Computed values

According to r²SCAN+rVV10, Ag2SbTe (P-6m2) has a density of 8.02 g/cm³, an energy above competing phases of 134 meV/atom, a cohesive energy of 2.84 eV/atom and a states at Fermi level of 0.46 per eV per atom.
At the r²SCAN+rVV10 level, LiTaO2 (P6_3/mmc) shows a density of 9.73 g/cm³, an energy above competing phases of -43 meV/atom and a cohesive energy of 6.55 eV/atom.
At the r2SCAN level, ordered Mg0.5Zn0.5Al (Cmcm) shows a density of 3.42 g/cm³, an energy above competing phases of 41 meV/atom, a cohesive energy of 2.62 eV/atom and a states at Fermi level of 0.32 per eV per atom.
According to r2SCAN, Ba3Sr3Sb2N2 (P6_3/mmc) has a density of 5.15 g/cm³, an energy above competing phases of 13 meV/atom and a cohesive energy of 3.71 eV/atom.
At the r2SCAN level, Cu2ZnSnTe3Se (P1) shows a density of 5.90 g/cm³, an energy above competing phases of 36 meV/atom and a cohesive energy of 3.05 eV/atom.
At the r2SCAN level, Cr3MnAl2 (P4/mmm) shows a density of 5.50 g/cm³, an energy above competing phases of 57 meV/atom, a cohesive energy of 3.62 eV/atom and a states at Fermi level of 0.38 per eV per atom.
At the r²SCAN+rVV10 level, Sr2YTaO6 (I4/m) shows a density of 6.42 g/cm³, an energy above competing phases of 16 meV/atom and a cohesive energy of 6.88 eV/atom.
According to r²SCAN+rVV10, Hg3BeTe4 (I-42m) has a density of 7.50 g/cm³, an energy above competing phases of 14 meV/atom and a cohesive energy of 2.24 eV/atom.